Calculations on RhCd3Cu4 (I4/mmm) with HSE06 (remark: without LO-TO splitting) yield a top zone-centre optical mode of 191 cm-1. Calculations on ZrCoGe2 (P4/nmm) with MACE-MPA-0 (machine-learned potential) (remark: without LO-TO splitting) yield a top zone-centre optical mode of 294 cm-1. Calculations on Pb₂GeHgTe₄ (Cmmm) with PET-MAD-S 1.6 (machine-learned potential) (remark: without LO-TO splitting) yield a top zone-centre optical mode of 121 cm-1. With MACE-MPA-0 (machine-learned potential), we obtain for Cu8Al (I4/mmm) (remark: without LO-TO splitting) a top zone-centre optical mode of 276 cm-1.